Within DFT-LDA, the (110) surface of zinc-blende CdSe (space group F-43m) (10.8 Å film) is found to have an ionization potential (IP) of 5.9 eV. In experiments on CdSe (phase not stated), the ionisation energy is 6.62 eV (single crystal, (110) face, 1x1 surface).

Within GGA-PBE, the (010) surface of La2ScInO6 (space group P21/c) (11.5 Å film) is found to have an ionization potential (IP) of 5.5 eV.

Within DFT-LDA, a sheet of Bi2Te3 (space group R-3m) (2 layers) is found to have an ionization potential (IP) of 5.2 eV. In experiments on Bi2Te3 (R-3m), the ionisation energy is 5.3 eV (photoemission threshold).

The (100) surface of HfO2 (space group P42/nmc) (5.4 Å film) was studied in HSE06@PBE, where its ionization potential (IP) equals 6.0 eV.

An atomically thin sheet of BiSbSe$_2$Te (space group R3m) (number of layers: 3) was studied in SCAN, where its ionization potential (IP) equals 5.4 eV.

A sheet of 1T-SnSe2 (space group P-3m1) (2 layers) was studied in PBE+D3(BJ), where its ionization potential (IP) equals 5.9 eV.

Within PW91, the (11-20) surface of MgZn2S2Se (space group P3m1) (7.9 Å film) is found to have an ionization potential (IP) of 6.0 eV.

β-SiC(110) surface (hydrogen-terminated film, 15.5 Å thick) was studied in PBEsol+D3, where its ionization potential (IP) equals 5.0 eV.

SnS$_2$(110) surface (space group I$\bar{4}$2d) (film thickness 8.1 Å) was studied in GGA-PBEsol, where its ionization potential (IP) equals 6.5 eV. In experiments on SnS2 (P-3m1), the ionisation energy is 6.44 eV (single crystal, 300 K, slight surface contamination, possible band bending, XPS).

The (100) surface of β-Ga2O3 (space group C2/m) (17.9 Å film) was studied in PBE+D3, where its ionization potential (IP) equals 7.0 eV.

Within WC, the (11-20) surface of In2PSb (space group P3m1) (6.7 Å film) is found to have an ionization potential (IP) of 4.9 eV.

An atomically thin sheet of Sb$_4$S$_3$Se$_3$ (space group P2/m) (1-layer slab) was studied in r2SCAN+D3(BJ), where its ionization potential (IP) equals 5.6 eV.

Within HSE06@PBE, GaAl$_3$N$_4$(010) surface (space group Cm) (film thickness 4.7 Å) is found to have an ionization potential (IP) of 6.3 eV.

Within LAK, Al$_4$GeO$_8$(001) surface (space group C2/m) (film thickness 22.7 Å) is found to have an ionization potential (IP) of 6.9 eV.

Within GGA-PBEsol, the (11-20) surface of ZnZrO3 (space group R3c) (10.6 Å film) is found to have an ionization potential (IP) of 6.8 eV.

Within HSE06@PBE, an atomically thin sheet of HfZrS$_4$ (space group C2/m) (number of layers: 2) is found to have an ionization potential (IP) of 6.9 eV.

The (11-20) surface of HgZnS2 (space group P3m1) (5.9 Å film) was studied in AM05, where its ionization potential (IP) equals 5.9 eV.

Within GGA-PBE, hexagonal diamond Si(0001) surface (hydrogen-terminated film, 15.8 Å thick) is found to have an ionization potential (IP) of 4.5 eV.

Within GGA-PBE, ScInGa$_2$O$_6$(10$\bar{1}$0) surface (space group P$\bar{3}$m1) (film thickness 11.5 Å) is found to have an ionization potential (IP) of 6.5 eV.

Within rev-vdW-DF2, an atomically thin sheet of PtPdSe$_2$S$_2$ (space group Pc) (number of layers: 2) is found to have an ionization potential (IP) of 5.2 eV.

MgGeO$_3$ ilmenite(0001) surface (film thickness 13.8 Å) was studied in PBE+rVV10L, where its ionization potential (IP) equals 5.8 eV.

B1 ZnO(001) surface (film thickness 6.5 Å) was studied in PBEsol+D3, where its ionization potential (IP) equals 4.8 eV. As measured, ZnO (P63mc) has an ionisation energy of 7.82 eV (photoemission threshold).

Within HSE06@PBE, Ga$_2$Se$_3$(0001) surface (space group P6$_1$22) (film thickness 12.8 Å) is found to have an ionization potential (IP) of 6.3 eV.

B1 LiF(110) surface (film thickness 15.6 Å) was studied in HSE06@PBE, where its ionization potential (IP) equals 9.0 eV. As measured, LiF (Fm-3m) has an ionisation energy of 12 eV (approximate value, top of F 2p valence band).

Within GGA-PBEsol, NaSbTe$_2$(11$\bar{2}$0) surface (space group R$\bar{3}$m) (film thickness 10.9 Å) is found to have an ionization potential (IP) of 4.6 eV.

An atomically thin sheet of NbMoReS$_6$ (space group Cm) (1-layer slab) was studied in PBE+D3(BJ), where its ionization potential (IP) equals 5.7 eV.

Within r²SCAN, GeSiO$_4$(010) surface (space group Cmmm) (film thickness 6.1 Å) is found to have an ionization potential (IP) of 8.3 eV.

wolframite-type ScTaO$_4$(001) surface (film thickness 10.3 Å) was studied in DFT-LDA, where its ionization potential (IP) equals 7.1 eV.

HfZrTi$_2$O$_8$(100) surface (space group I$\bar{4}$m2) (film thickness 3.4 Å) was studied in r²SCAN, where its ionization potential (IP) equals 7.4 eV.

A sheet of SnSi3H was studied in GGA-PBEsol, where its ionization potential (IP) equals 4.6 eV.

Within PBE+D3, wurtzite InN(11$\bar{2}$0) surface (space group P6$_3$mc) (film thickness 3.6 Å) is found to have an ionization potential (IP) of 5.5 eV.

MgZnSe$_2$(11$\bar{2}$0) surface (space group P3m1) (film thickness 4.1 Å) was studied in HSE06@PBE, where its ionization potential (IP) equals 6.9 eV.